Q: What does r2SCAN with semicore states give for a Zn atom (bonded to 4 O at 1.90 to 2.05 Å) (the higher in coupling of 2 such) in a-InZnO (In:Zn = 1:3) (quenched structure 6, no defects) (remark: such values missed their lab check; a learned potential made the glass)?
A: The ⁶⁷Zn NQCC (C_Q) is 21.9 MHz.

Task: estimate the r2SCAN meta-GGA result for a Zn atom (bonded to 5 O; to 4 O without the defect; 3.80 Å from the defect) at interstitial H (charge -1; as H on metal; nearest metals Zn at 1.6 Å, Zn at 1.7 Å, Zn at 2.4 Å, Zn at 2.5 Å and In at 3.1 Å) in a-InZnO (In:Zn = 1:5) (remark: such values missed their lab check; a learned potential made the glass; usually not the lowest form at this charge).
Answer: ⁶⁷Zn NQCC (C_Q) -21.2 MHz and η (EFG) 0.68

Task: estimate the LAK on r2SCAN geometries result for a Zn atom (bonded to 4 O at 1.95 to 2.03 Å) in a-GaZnO (Ga:Zn = 1:1) (quenched structure 5, no defects) (remark: such values missed their lab check; a learned potential made the glass).
Answer: ⁶⁷Zn NQCC (C_Q) 20.9 MHz

Q: What does r2SCAN meta-GGA give for a Zn atom (bonded to 4 O; to 5 O without the defect; 2.38 Å from the defect) at an O vacancy holding one H (charge -1; as H on metal; the missing O was bonded to 5 Zn; nearest metals Zn at 2.0 Å, Zn at 2.0 Å, Zn at 2.2 Å, Zn at 2.4 Å and Zn at 2.5 Å) in a-GaZnO (Ga:Zn = 1:5) (remark: such values missed their lab check; a learned potential made the glass; it may ionize in a larger cell; metals trap two of the electrons, and in HSE06 such forms are almost never as stable as charge +1)?
A: The ⁶⁷Zn NQCC (C_Q) is -19.9 MHz and the η (EFG) is 0.71.

Task: estimate the r2SCAN meta-GGA result for a Zn atom (bonded to 4 O; 3.54 Å from the defect) at interstitial H (charge -1; as H on metal; nearest metals Zn at 1.6 Å, Zn at 1.6 Å, Ga at 3.0 Å, Zn at 3.5 Å and Zn at 3.6 Å) in a-GaZnO (Ga:Zn = 1:2) (remark: such values missed their lab check; a learned potential made the glass; usually not the lowest form at this charge; includes a lasting rearrangement of the glass; the sign means little, as η is near 1).
Answer: ⁶⁷Zn NQCC (C_Q) -16.6 MHz and η (EFG) 0.92

Task: estimate the r2SCAN meta-GGA result for a Zn atom (bonded to 3 O; to 4 O without the defect; 1.88 Å from the defect) at an O vacancy (charge 0; the missing O was bonded to 2 In, 1 Ga and 1 Zn; nearest metals In at 1.7 Å, Zn at 1.9 Å, Ga at 2.1 Å, In at 2.7 Å and Zn at 3.7 Å) in non-crystalline In–Ga–Zn oxide with [In]:[Ga]:[Zn] = 2:1:3 (remark: such values missed their lab check; a learned potential made the glass).
Answer: ⁶⁷Zn NQCC (C_Q) 21.2 MHz and η (EFG) 0.79

Q: What does LAK on r2SCAN geometries give for a Zn atom (bonded to 4 O; 2.29 Å from the defect) at an O vacancy with two H 4.1 and 4.2 Å away (charge 0; as two H on metals; the missing O was bonded to 4 In; the metals nearest to the vacant site are In at 2.3 Å, In at 2.6 Å, In at 2.6 Å, In at 2.8 Å and Zn at 3.0 Å) in a-InZnO (In:Zn = 1:2) (remark: such values missed their lab check; a learned potential made the glass; the sign means little, as η is near 1)?
A: The ⁶⁷Zn NQCC (C_Q) is -24.4 MHz.